First-principles data

Ti2GeN (space group P63/mmc); WC (remark: doubtful: it includes the strain energy of another functional's geometry); formation energy from the elements -1.33 eV per atom
Ca2Rh2Zn (space group C2/c, No. 15); r²SCAN; formation energy from the elements -0.46 eV per atom